Formula, Space group, System, Theory, Remark, Result, experiment
Mg4IBr7, Cm, -, AM05, doubtful, directional harmonic mean hole mass ⟨1/mh*⟩⁻¹ 1.123 mₑ, -
Sr2ZrPbO6, P4mm, -, GGA-PBE, doubtful, directional harmonic mean hole mass ⟨1/mh*⟩⁻¹ 1.828 mₑ, -
4H-silicon carbide, -, -1.5% biaxial strain parallel to (0001), GFN1-xTB (tight binding), -, directional harmonic mean hole mass ⟨1/mh*⟩⁻¹ 1.038 mₑ; strain energy 8.017 meV per atom; mean in-plane stress σ∥ (positive = tensile) -7.747 GPa, "unstrained SiC (4H, P63mc): hole mass = 1 m_e (300 K)"
strontium aluminum niobate, P4/mmm, "ε_biax = -3% in the (100) plane, all other strains zero", GGA-PBEsol, doubtful, directional harmonic mean hole mass ⟨1/mh*⟩⁻¹ 1.203 mₑ, -
PtAs2, Pa-3, -, GGA-PBEsol, doubtful: the gap is so narrow that the bands may be inverted, directional harmonic mean hole mass ⟨1/mh*⟩⁻¹ 0.188 mₑ, -
magnesium zinc oxide (Mg2ZnO3), P-3m1, -1.2% biaxial strain parallel to (0001), LDA, -, directional harmonic mean hole mass ⟨1/mh*⟩⁻¹ 1.051 mₑ; strain energy 3.498 meV per atom; mean in-plane stress σ∥ (positive = tensile) -5.034 GPa, -
Sn2HfTiO6, Amm2, on the lattice of Pb2HfTiO6, PBEsol+U, -, directional harmonic mean hole mass ⟨1/mh*⟩⁻¹ 0.514 mₑ, -
sodium chromite, C2/m, -, revTPSS, -, directional harmonic mean hole mass ⟨1/mh*⟩⁻¹ 2.464 mₑ; maximum local spin moment 2.748 μ_B, -
wurtzite tin carbide, P6_3mc, -0.75% biaxial strain parallel to (0001), GLLB-SC, -, directional harmonic mean hole mass ⟨1/mh*⟩⁻¹ 0.187 mₑ, -
NaScZr2O6, P4/mmm, -, GGA-PBEsol, doubtful, directional harmonic mean hole mass ⟨1/mh*⟩⁻¹ 1.292 mₑ, -
RbAlPBr, Cc, -, r²SCAN, doubtful, directional harmonic mean hole mass ⟨1/mh*⟩⁻¹ 2.236 mₑ, -
Al7P4As2Sb, Cm, -, GGA-PBE, -, directional harmonic mean hole mass ⟨1/mh*⟩⁻¹ 0.357 mₑ, -
B2Al2N3P, Pm, -, WC, -, directional harmonic mean hole mass ⟨1/mh*⟩⁻¹ 0.388 mₑ, -
Sc2InYN4, P4/mmm, -, GGA-PBEsol, doubtful: the gap is so narrow that the bands may be inverted, directional harmonic mean hole mass ⟨1/mh*⟩⁻¹ 0.335 mₑ, -
SiO2, C2/c, -2.25% uniaxial strain along [100], GGA-PBEsol, doubtful, directional harmonic mean hole mass ⟨1/mh*⟩⁻¹ 1.881 mₑ, -
rubidium silver telluride (Rb5AgTe3), P-62m, -, GLLB-SC, doubtful, directional harmonic mean hole mass ⟨1/mh*⟩⁻¹ 3.151 mₑ, -